DFT results

## clean (110) surface of In0.5Ga0.5As, surface Ga atom (bonded to 2 As, and to 2 F of the adsorbate; 0.2 Å below the adsorbate-free surface's top heavy atom) beside reacted ClF3 (split into Cl (on As and In), F (on Ga), F (on In) and F (on Ga and In)), surface concentration Γ = 0.69 nm⁻²
r2SCAN+rVV10 results
remark: the alloy is an ordered stand-in; other products may be lower
shortest Ga-As bond distance: 2.39 Å
length of the longest gallium–arsenic bond: 2.45 Å
distance from Ga to the nearest F atom of the adsorbate: 1.79 Å
longest surface–adsorbate Ga–F bond: 1.90 Å

## single H substituting for one O in amorphous In–Al oxide of composition In:Al = 2:1, mean over sites, Fermi level at the conduction band minimum, against ½O2 and ½H2
DD-PBE0 results
remark: a learned potential made the glass; not checked against measurements
defect formation energy, q = +1: 3.60 eV

## amorphous In-Ga oxide (In:Ga = 3:1), O atom (bonded to 4 In; 3.19 Å from the defect) at an O vacancy holding one H (charge +1; as H on metal; the missing O was bonded to 3 In; nearest metals In at 2.2 Å, In at 2.5 Å, In at 2.6 Å, In at 2.8 Å and Ga at 3.0 Å)
LAK on r2SCAN geometries results
remark: such values missed their lab check; a learned potential made the glass
nuclear quadrupole coupling constant C_Q of ¹⁷O: 2.68 MHz

## ZrO2 in the tetragonal P42/nmc structure with Gd replacing 12.5% of the cations, charge-balanced by vacancies on 3.12% of the O sites, epitaxially strained to the (001) plane of the polar phase at +2% biaxial strain, in its own lowest-energy orientation, single Zr28Gd4O62 SQS
r2SCAN+rVV10 results
remark: this method missed its lab check; a more distorted form of the stress-free polar phase is lower; the tetragonal cell is distorted, and is tetragonal only on average
relative energy with respect to the ferroelectric Pca2_1 film: -22.2 meV per formula unit